{"formula": "Li-Y codoped zincblende ZnO with 8.33% and 8.33% of the cations replaced, respectively", "case": "stress-free, one quasi-random Zn40Li4Y4O48 cell", "xc": "PBEsol", "remark": "not checked against measurements", "energy above the wurtzite phase [meV per formula unit]": 13.8}
{"formula": "GaN in the flat-layer P6_3/mmc-type hexagonal structure (planarity imposed), 4.17% of cation sites occupied by Fe", "case": "stress-free, one quasi-random Ga46Fe2N48 cell", "xc": "LDA", "remark": "not checked against measurements", "energy above the wurtzite phase [meV per formula unit]": 463.8}